Simulation summary

* Sn3S2Se4 (P-3m1), +3% biaxial strain in the (0001) plane: r2SCAN+D3(BJ) (remark: without LO-TO splitting) highest phonon wavenumber at q = 0 (without LO–TO splitting) 306 cm^-1
* tetragonal ScZr2MgN (P4/mmm): PET-OMat-S (machine-learned potential) (remark: without LO-TO splitting) highest phonon wavenumber at q = 0 (without LO–TO splitting) 508 cm^-1
* monoclinic SnPbSi2CGe3 (Cm): PET-MAD-S 1.6 (machine-learned potential) (remark: without LO-TO splitting) highest phonon wavenumber at q = 0 (without LO–TO splitting) 674 cm^-1
* rhombohedral SrCa2TeO6 (R-3): r²SCAN (remark: without LO-TO splitting) highest phonon wavenumber at q = 0 (without LO–TO splitting) 713 cm^-1
* rhombohedral Ni3Ag3O4 (R-3m): GGA-PBEsol (remark: doubtful; without LO-TO splitting) highest phonon wavenumber at q = 0 (without LO–TO splitting) 696 cm^-1
* cubic Cs2NaZnF6 (Fm-3m): GGA-PBEsol (remark: without LO-TO splitting) highest phonon wavenumber at q = 0 (without LO–TO splitting) 400 cm^-1
* tetragonal Y6ZnGeN8 (P-42m): PET-OMAD-S (machine-learned potential) (remark: without LO-TO splitting) highest phonon wavenumber at q = 0 (without LO–TO splitting) 621 cm^-1
* cubic PtPdCu2 (Fm-3m): GGA-PBEsol (remark: without LO-TO splitting) highest phonon wavenumber at q = 0 (without LO–TO splitting) 222 cm^-1